Simulation summary

## trirutile LiTaWO6
hybrid DFT (HSE06) results
formation energy: -2.50 eV per atom

## orthorhombic perovskite EuNbO3
DFT (r2SCAN) results
formation energy: -3.06 eV per atom

## As2 Cu2 Sr1 [I4/mmm, no. 139]
DFT (r2SCAN) results
density: 6.39 g/cm³
energy above competing phases: 11 meV/atom
cohesive energy: 3.66 eV/atom
states at Fermi level: 0.33 per eV per atom

## I1 Nd1 Te1 [Pmmn, no. 59]
DFT (PBE) results
remark: 4f levels left out
calculated least direct gap: 1.63 eV

## Rh3 Zn5 [Im-3m, no. 229]
r2SCAN+rVV10 results
density: 10.01 g/cm³
energy above competing phases: 8 meV/atom
cohesive energy: 3.66 eV/atom
states at Fermi level: 0.31 per eV per atom

## C2 F2 O6 Pb3 [C2, no. 5]
r2SCAN+rVV10 results
formation energy: -1.75 eV per atom

## Li1 Lu1 O2 [I41/amd, no. 141]
hybrid DFT (HSE06) results
calculated least direct gap: 5.75 eV
density: 7.40 g/cm³
energy above competing phases: 14 meV/atom

## H6 K2 Na1 Re1 [Fm-3m, no. 225]
r2SCAN+rVV10 results
calculated band gap: 0.58 eV